interstitial C near the interface between nitrided SiO2 and the polar faces of 4H-SiC (5.4 Å into the 4H-SiC from interface 2, the C face, (000-1), of 4H-SiC against nitrided SiO2, bonded to 1 C + 2 Si at charge +2, bonded to 4 Si at charge -2) was studied in HSE06 (remark: one site in one model; the defect moves or rebonds away from this site; its depth differs with its charge; this method missed its lab check; includes rebonding), where its vertical charge transition level (charge -1 to -2) above the valence-band maximum of 4H-SiC equals 3.65 eV, its reorganisation energy released in charge state -2 after vertical charge transition from -1 equals 0.68 eV, its vertical charge transition level (charge -2 to -1) above the valence-band maximum of 4H-SiC equals 2.30 eV, its reorganisation energy released in charge state -1 after vertical charge transition from -2 equals 0.67 eV and its ΔQ (-1/-2) equals 9.4 amu^½ Å.